According to rSCAN, InBAs2 [R3m] (remark: doubtful: it includes the strain energy of another functional's geometry) has a formation energy of 0.2 eV/atom.

According to DFT-PBE, GaInY2O6 [R3] (remark: doubtful: it includes the strain energy of another functional's geometry) has a formation energy of -2.6 eV/atom.

At the DFT-PBEsol level, Ti2ZrHfO8 [P-4m2] shows a formation energy of -3.3 eV/atom.

At the DFT (LDA) level, Nb2TaCaO6 [Amm2] shows a formation energy of -2.7 eV/atom.

At the rev-vdW-DF2 level, SbBN2 [P-6m2] shows a formation energy of 1.4 eV/atom.

At the DFT-PBE level, Fe4V8Y [Fmmm] shows a formation energy of -0.1 eV/atom.

According to DFT-PBE, Mn5Co3Pt2 [P4/mmm] has a formation energy of -0.1 eV/atom.

At the DFT-r2SCAN level, SnZrSr2O6 [P4/mmm] (remark: doubtful: it includes the strain energy of another functional's geometry) shows a formation energy of -3.0 eV/atom.

According to PET-OMAD-S (machine-learned potential), AuBi [P3m1] has a formation energy of 0.1 eV/atom.

According to PBE+D3, Zn2HgS3 [P6_3mc] has a formation energy of -0.8 eV/atom.

At the DFT-r2SCAN level, LuScO3 [R32] (remark: doubtful: it includes the strain energy of another functional's geometry) shows a formation energy of -3.8 eV/atom.

At the DFT-PBEsol level, CdHgAsBr [R3m] (remark: doubtful: it includes the strain energy of another functional's geometry) shows a formation energy of -0.2 eV/atom.

At the DFT-PBE level, Ga3ScO6 [Cm] (remark: doubtful: it includes the strain energy of another functional's geometry) shows a formation energy of -2.2 eV/atom.

At the DFT (LDA) level, WSnS3Se [P3m1] (remark: doubtful: it includes the strain energy of another functional's geometry) shows a formation energy of -0.4 eV/atom.

At the PET-MAD-S 1.6 (machine-learned potential) level, Tl2ClBr [Amm2] shows a formation energy of -1.1 eV/atom.

According to MACE-MPA-0 (machine-learned potential), LuDyFe4 [F-43m] has a formation energy of -0.1 eV/atom.

According to MACE-MPA-0 (machine-learned potential), Cu3AuAs2 [P-4m2] has a formation energy of 0.1 eV/atom.

At the DFT-PBE level, Pb3C5 [P3m1] shows a formation energy of 1.5 eV/atom.

According to DFT-PBE, CaMg4O5 [Immm] has a formation energy of -2.7 eV/atom.

At the PET-MAD-S 1.6 (machine-learned potential) level, WTa3S3Se5 [Pm] (remark: doubtful: it includes the strain energy of another functional's geometry) shows a formation energy of -1.0 eV/atom.

At the DFT (LDA) level, W4Se5Te3 [Pm] (remark: doubtful: it includes the strain energy of another functional's geometry) shows a formation energy of -0.4 eV/atom.

At the DFT-PBE level, TiZr2S6 [Immm] shows a formation energy of -1.1 eV/atom.

According to DFT-PBEsol, Pb8S2Se3Te3 [Pmm2] (remark: doubtful: it includes the strain energy of another functional's geometry) has a formation energy of -0.4 eV/atom.

According to DFT-PBE, ZrSc2SrO6 [R32] (remark: doubtful: it includes the strain energy of another functional's geometry) has a formation energy of -3.4 eV/atom.